## corundum (Al₂O₃), Cl_O-Ca_Al pair, charge +2, spin 1, about C1 symmetry, nucleus: O with 4 Al at 1.88 to 2.11 Å and 1 O at 2.13 Å, 7.16 Å from the atom with the most spin
HSE06 results
PAW-sphere p spin population of the atom: 0.405 electrons

## OsAl [Pm3̄m, No. 221], Sb_Os
RPBE on r2SCAN geometries results
remark: not checked against measurements
Sb impurity formation energy, referenced to bulk Sb and bulk Os: 1.78 eV